DFT results

Compound & Symmetry & Theory & Result \\
\hline
trigonal Mg$_3$AgAu$_2$ & P$\bar{3}$m1 & r2SCAN & Ag 4d orbital occupancy per atom 9.9; silver 4d band centre (filled states only, Fermi level at zero) -5.43 eV; Au 5d orbital occupancy per atom 9.8; gold 5d band centre (filled states only, Fermi level at zero) -5.08 eV \\
Rh2Ir & P-3m1 & r2SCAN & volume per atom 13.9 Å³/atom \\
rhombohedral Mg$_3$PoO$_6$ & R$\bar{3}$ & r2SCAN & E above hull 32 meV per atom; cohesive energy E$_c$ 4.52 eV/atom; ρ 5.35 g/cc; formation energy with SOC -2.011 eV/atom \\
SrMgAu2Si2 & P-3m1 & r2SCAN & average atomic basin volume of strontium from Bader analysis 19.1 Å^3; average atomic basin volume of magnesium from Bader analysis 5.6 Å^3; average atomic basin volume of gold from Bader analysis 28.1 Å^3; average atomic basin volume of silicon from Bader analysis 20.4 Å^3 \\
LiNdP4O12 & C2/c & r2SCAN & P–O nearest-neighbor distance 1.48 Å; Li–O nearest-neighbor distance 1.95 Å; Nd–O nearest-neighbor distance 2.39 Å \\
CeU2O7 & C2/m & r²SCAN+U & net spin moment 0.00 Bohr magnetons per atom \\
Sc8GeSe4S3 & R-3m & r2SCAN & volume-specific absorption cross-section σ$_{abs}$/V of a small sphere in H₂O (400–700 nm) 25 μm²/μm³; volume-specific absorption cross-section σ$_{abs}$/V of a small sphere in H₂O (700–1350 nm) 15 μm²/μm³ \\
cubic NaSrCoH$_6$ & F$\bar{4}$3m & r²SCAN shifted to the HSE06 gap & long-wavelength limit of the optical refractive index n$_∞$ 1.81; high-frequency dielectric constant 3.26; real part of the complex refractive index at 589 nm 1.84; Abbe number 34; direct absorption onset at α = 1 μm⁻¹ 4.70 eV; calculated onset energy in excess of the band gap E$_g$ 0.23 eV \\
tetragonal Nb$_2$RuPd & P4/mmm & r2SCAN & EFG V$_{zz}$ (Nb) 1.26 ×10²¹ V/m²; Nb quadrupolar asymmetry parameter η$_Q$ 0.69; modulus of the niobium nuclear quadrupole coupling e²Qq/h 9.71 MHz; highest pure quadrupole resonance frequency of niobium 1.55 MHz; EFG V$_{zz}$ (Ru) 2.18 ×10²¹ V/m²; Ru quadrupolar asymmetry parameter η$_Q$ 0.00 \\
trigonal K$_3$Y(AsO$_4$)$_2$ & P$\bar{3}$m1 & r2SCAN & volume per atom 15.9 Å³/atom \\
Ba2BiFeO5 & Cmc21 & r²SCAN+U & Fe–O nearest-neighbor distance 1.85 Å; Bi–O nearest-neighbor distance 2.08 Å; Ba–O nearest-neighbor distance 2.62 Å \\
monoclinic Sr$_3$Pt$_3$In & C2/m & r2SCAN & ρλ along the worst axis 40.3 ×10⁻¹⁶ Ω m² \\